Simulation summary

Compound  Space group  System  Method  Remark  Result
elemental silicon  -  Ag_Si, charge -2, spin 1/2, about C1 symmetry, nucleus: Si with 3 Si at 2.31 to 2.36 Å and 1 Ag at 2.40 Å, 3.79 Å from the atom with the most spin  DD-PBE0 on HSE06 geometries  -  Voronoi spin population of the atom 0.134 electrons
4H-carborundum  -  (O_i–B_C) defect complex, 4H polytype, charge +2, spin 1/2, on the quasi-cubic site of C, about Cs symmetry, nucleus: Si with 4 C at 1.85 to 1.89 Å, 4.46 Å from the atom with the most spin, mean of 2 alike  r2SCAN on HSE06 geometries  -  Voronoi spin population of the atom 0.010 electrons
monoclinic hafnium(IV) oxide  -  (H_i–La_Hf) defect complex, charge -1, spin 1/2, about C1 symmetry, nucleus: Hf with 7 O at 2.04 to 2.24 Å, 5.64 Å from the atom with the most spin  HSE  this charge is never the stable one  Voronoi spin population of the atom 0.008 electrons; integrated d spin density inside the atomic PAW sphere 0.007 electrons
alpha-quartz silicon(IV) oxide  P3_221, no. 154  (F_O–C_Si) defect complex, charge 0, spin 1/2, about C1 symmetry, nucleus: C with 3 O at 1.34 to 1.37 Å, part of the defect and with the most spin  r2SCAN on HSE06 geometries  -  Voronoi spin population of the atom 0.672 electrons
β-trisilicon tetranitride  P6_3/m, no. 176  Ti_i, charge +1, spin 3/2, about S6 symmetry, nucleus: Ti with 6 N at 2.43 Å, part of the defect and with the most spin  PBEsol on HSE06 geometries  -  Voronoi spin population of the atom 2.257 electrons